First-principles data

According to HISS, a Ge dangling bond (backed by three O) with P in place of the Ge near the interface of nitrided GeO2 on Ge(001) (5.1 Å into the amorphous GeO2 from interface 1) (remark: one site in one model; one charge is only metastable; the same calculation in HSE06 missed its lab check) has a trap energy ET − EV for the +1/0 transition, referenced to the Ge valence band of -0.58 eV.
According to HSE, Al on Ga's site next to interstitial H in wurtzite GaN [P63mc] (in its lowest form at each charge) (remark: not checked against measurements) has a minimum eigenvalue of the elastic dipole tensor P(q = -1), electron chemical potential at the VBM (positive for a defect that expands the host) of -0.6 eV, an intermediate principal value of the elastic dipole tensor (positive = expansive) for charge state -1, Fermi level at the VBM of 0.6 eV and a maximum eigenvalue of the elastic dipole tensor Pij for q = -1 and EF = E_VBM (positive = expansive) of 5.9 eV.
According to r2SCAN+rVV10, the band of the bend of OH bonded to two Hf (the highest in wavenumber of 3 such; one mode per cell) at the reacting site after the step OH* + EtSH → SEt* + H2O on hydroxylated m-HfO₂(1̄11) with 2.3 terminal and 2.3 bridging OH groups per nm² (lateral cell size 1.3 nm²) (remark: not checked against measurements; the product may have lower forms) has an infrared intensity per cell for polarization perpendicular to the surface of 1.3 km/mol.
According to r2SCAN+rVV10, the band of the symmetric C-H stretch of CH3 bonded to Si (2 modes per cell) at the reacting site after the step O-H* + SiMe3Cl → O-SiMe2Cl* + CH4 on amorphous SiO₂ slab bearing 4.1 OH per square nanometer of surface (lateral cell size 1.5 nm²) (remark: one small patch, and a learned potential made the glass; the product may have lower forms) has an average bond length for the stretching mode of 1.093 Å and a longitudinal interatomic force constant (Cartesian IFC) of the bond of 30.3 eV/Å².
According to HSE06 on r2SCAN geometries, an O atom (bonded to 2 Ga and 1 Zn; 3.70 Å from the defect) at interstitial H (charge -1; as H on metal; nearest metals Zn at 1.6 Å, Zn at 1.7 Å, In at 3.3 Å, Zn at 3.4 Å and Zn at 3.4 Å) in low-density amorphous structure of InGaZnO₄ at 5.24 grams per cubic centimetre (remark: such values missed their lab check; a learned potential made the glass; usually not the lowest form at this charge) has a ¹⁷O NMR quadrupolar coupling parameter C_Q of 5.49 MHz.
According to HSE, Cl_i in an a-HfO₂ stack between TiN(001) electrodes with 5.2 O/nm² in excess (d = 2.3 Å from the electrode's outermost plane, interface 1, 8.6×10¹³ cm^-2) (remark: one site in one model; the defect moves or rebonds away from this site) has a defect-induced gain in Bader electrons of the electrode of -0.67 and a Bader charge of the Cl atom of -0.69 e.
According to r2SCAN with semicore states, a Zn atom (bonded to 5 O at 2.00 to 2.33 Å) in amorphous In-Ga-Zn oxide (In:Ga:Zn = 2:1:2) (defect-free, quenched sample 4) (remark: such values missed their lab check; a learned potential made the glass) has a ⁶⁷Zn quadrupole coupling constant (C_Q) of -19.9 MHz.
According to PBE0-D3(BJ)/SMD//B3LYP-D4, aqueous Ge–O bond hydrolysis in the SiGe oxide cluster model GeF₃-OSiH₃ (neat H₂O, associative path, 3 added explicit H₂O) (remark: this method missed its lab check) has a Gibbs free energy of the fourth transition state (Ge-O bond cleavage) relative to the separated reactants at 25 °C of 3.5 kJ mol⁻¹ and a Gibbs free energy of the product complex relative to the separated reactants at 25 °C of -25.0 kJ mol⁻¹.